Calculated properties

We ran RPBE on a single Bi adatom at an A step (with a square microfacet) of Ni(111) and found that its energy change for attachment to the step from the lower terrace, relative to the terrace site is -0.690 eV.

When heavily tin-doped AlN (P63mc, 6.25% of the aluminum replaced, 3.0×10²¹ dopant atoms/cm³) (regularly spaced neutral dopants, constrained to the pristine r2SCAN cell, no SO coupling) is calculated with r2SCAN (remark: not checked against measurements; its carriers are neither clearly free nor bound), the mean energy of the minority-spin Sn p level in the conduction band (above the valence band edge) is 5.77 eV, the bottom of the minority-spin Sn p level in the conduction band (above the valence band edge) is 5.33 eV, the top of the minority-spin Sn p level in the conduction band (above the valence band edge) is 6.45 eV, the filling of the minority-spin Sn p level in the conduction band is 0.0 % and the share on Sn of the minority-spin Sn p level in the conduction band is 29 %.

We ran r2SCAN+rVV10 on the band of the C-H stretch of CH3 bonded to N (the highest in wavenumber of 3 such; one mode per cell) at the reacting site after the step O-H* + Hf(NMe2)4 → O-Hf(NMe2)3* + HNMe2 on AlN(10$\bar{1}$0) surface with each top-layer Al capped by one OH and each top-layer N by one H (0.9 nm² surface cell) (remark: noisy force constants; the product may have lower forms) and found that its k$_{∥}$ (Cartesian, interatomic, along the bond) is 29.1 eV/Å².

When CH$_{3}$N(ads) → CH$_{3}$(ads) + N(ads) on Al-terminated Ni$_{2}$Al$_{3}$(10$\bar{1}$1) is calculated with harmonic transition-state theory on rev-vdW-DF2 (remark: this method missed its lab check on barriers), the log10 of the forward rate coefficient in s⁻¹ at 200 °C is -0.8, the log10 of the forward rate coefficient in s⁻¹ at 300 °C is 1.9, the log10 of the forward rate coefficient in s⁻¹ at 400 °C is 3.8 and the 300 °C reverse rate constant per site at unit coverages, log10(k/s⁻¹) is -9.6.

When an F atom (bonded to Si of the surface; F-surface Si 1.61 Å) of reacted CF4 (split into CF2 (on N) and 2 × F (on Si)) on pristine (0001) facet of β-phase Si$_{3}$N$_{4}$ (at a coverage of 0.67/nm²) is calculated with r2SCAN ΔSCF on r2SCAN+rVV10 geometries (remark: not checked against measurements; the surface is metastable, as it has a lower form; other products may be lower), the F 1s core-electron binding energy shift (ΔCEBE) relative to F bound to C in an isolated CF$_{4}$ molecule is -3.76 eV, the initial-state term of ΔE$_{B}$(F 1s) relative to F attached to C in CF$_{4}$ gas is -1.44 eV and the F 1s core-level shift minus its initial-state part, relative to F bonded to C in gas-phase CF$_{4}$ is -2.32 eV.

When the reaction Sn (second layer) + Si (top layer) → Sn (top layer) + Si (second layer) (direct exchange between the top two layers; the two bonded atoms swap places directly, with no adatom or vacancy to help) on bare Si(001)-(2×1) surface, biaxial strain −1.5% (2.29 nm² supercell) is calculated with HSE06-D3(BJ)//r2SCAN+rVV10 (remark: not checked against measurements; a bare dimer is flat rather than buckled in some state; a spin crossing wasn't calculated; a structure isn't fully relaxed; its electronic state is in doubt), the activation energy (largest minimum-to-saddle rise) is 1.04 eV and the reverse activation barrier, largest minimum-to-saddle rise is 1.49 eV.

When a Ga atom (bonded to 4 O; 3.75 Å from the defect) at an O vacancy holding one H (charge -1; as H on metal; the missing O was bonded to 2 Ga and 1 Zn; nearest metals Ga at 1.8 Å, Ga at 1.8 Å, Zn at 2.4 Å, Zn at 3.0 Å and Zn at 3.3 Å) in a-Ga-Zn-O (cation ratio Ga:Zn = 1:1) is calculated with r2SCAN (remark: such values missed their lab check; a learned potential made the glass; metals trap two of the electrons; the sign means little, as η is near 1), the NQCC C_Q for Ga-71 is -14.6 MHz and the quadrupolar asymmetry parameter η$_{Q}$ is 0.94.

When a Ga atom (bonded to 6 O; to 5 O without the defect; 2.60 Å from the defect) at an O vacancy (charge +2; the missing O was bonded to 2 In and 2 Ga; nearest metals In at 1.8 Å, Ga at 2.1 Å, In at 2.2 Å, Ga at 2.6 Å and Ga at 3.4 Å) in a-In-Ga-O (cation ratio In:Ga = 2:1) is calculated with LAK on r2SCAN geometries (remark: such values missed their lab check; a learned potential made the glass; includes a lasting rearrangement of the glass), the NQCC C_Q for Ga-71 is -18.4 MHz.

We ran PBEsol on HSE06 geometries on B-site Cr (Cr$_{B}$) in cubic BN (charge -1, spin 2, about Cs symmetry, nucleus: B with 4 N at 1.50 to 1.58 Å, 2.61 Å from the atom with the most spin) and found that its isotropic component of the boron-11 hyperfine interaction is 4.01 MHz, its axial part b of the boron-11 hyperfine tensor (where A∥ = a + 2b) is 1.08 MHz, its boron-11 quadrupole coupling constant (QCC) is -0.42 MHz and its Voronoi spin population of the atom is 0.033 electrons.

We ran HSE06 on Pca21-phase Hf$_{0.5}$Zr$_{0.5}$O$_{2}$ doped with 12.5% La and 6.25% Ti (cation-site basis) and containing 3.12% compensating O vacancies (O-site basis) (cell and ions relaxed to zero stress, single Hf$_{13}$Zr$_{13}$La$_{4}$Ti$_{2}$O$_{62}$ SQS cell) (remark: not checked against measurements) and found that its a lattice parameter is 5.291 Å, its b-axis length is 5.131 Å and its c-axis length is 5.154 Å.

When gaseous PbO2 (name: lead dioxide) is calculated with binary-encounter-Bethe (BEB) theory on G0W0 levels//ωB97X-D3(BJ) (remark: this method missed its lab check; too low, as an outer core shell is left out), the σ$_{max}$ (total electron-impact ionization) is 7.29 Å².

We ran r2SCAN molecular dynamics on the recoil ejection of Cl from the surface of initially clean α-Al$_{2}$O$_{3}$(0001) after substitution of O by 2 Cl (2.9 nm⁻²) (primary knock-on atom Cl, 0.24 Å deeper than the outermost atom, 2 Cl–Al bonds to the slab, directed along the normal toward vacuum, 1.37 nm² cell, 0 K) (remark: not checked against measurements; the fragment may still share charge with the slab where its flight was stopped; from the kinematics of one elastic head-on hit from behind, so not a sputtering threshold) and found that its E$_{min}$ for He ions to deliver the threshold recoil is 21.1 eV, its E$_{min}$ for Ne ions to deliver the threshold recoil is 8.32 eV, its E$_{min}$ for Ar ions to deliver the threshold recoil is 7.72 eV, its E$_{min}$ for Kr ions to deliver the threshold recoil is 9.20 eV, its E$_{min}$ for Xe ions to deliver the threshold recoil is 11.5 eV and its electron energy at which the maximum energy transfer T$_{max}$ equals the threshold recoil energy is 112 keV.

When the P-4m2 phase of GaAlAs$_{2}$ with zinc substituted for 6.25% of its aluminum atoms (6.8×10²⁰ dopants per cm³) (ordered alloy supercell, periodic charge-neutral doping, pristine r2SCAN lattice constants, SOC not included) is calculated with LAK on r2SCAN geometries (remark: not checked against measurements), the E$_{VBM}$ − E$_{F}$ is 0.176 eV and the height of the conduction-band minimum (CBM) above the Fermi energy is 1.922 eV.

When the reaction Si-CH3 + H2S → Si-SH + CH4 of one molecule with one Si-CH3 bond in organosilicate glass (SiCOH) with one methyl group to each Si (modelled as Si22C22O33H66) (at one 1.85 Å bond picked for a low transition state, with the attacked Si bonded to 2 O and 2 C, and the leaving C to 3 H and 1 Si at angles of 111°, 111° and 113° to the bond) is calculated with r2SCAN+rVV10 (remark: barely checked against measurements; the glass is a bond-switching model; probably about 0.2 eV too low, to judge by coupled cluster on molecules), the ΔE‡ (relative to the separated gas molecule and glass) is 1.82 eV and the activation energy relative to the molecule's lowest-energy state next to the bond is 2.18 eV.

When silicon on the aluminum site near the interface of a-Al$_{2}$O$_{3}$ on a-SiO$_{2}$ (5-coordinated site (all O) in amorphous Al$_{2}$O$_{3}$, 4.9 Å away from interface 2) is calculated with HISS (remark: one site in one model; shallow levels aren't counted; includes a wider rearrangement of the stack), the stable charge state at the a-Al$_{2}$O$_{3}$ VBM is 3 e and the stable defect charge for the Fermi level at the bottom of the conduction band of amorphous Al$_{2}$O$_{3}$ is -1 e.

We ran r2SCAN+rVV10 on one Co adatom on surface-alloyed Cu(111) (top-layer atomic ratio Co:Cu = 1:3) (remark: not checked against measurements; the saddle is unconfirmed; the added element's arrangement is assumed) and found that its activation energy for adatom hopping along the easiest direction is 0.158 eV.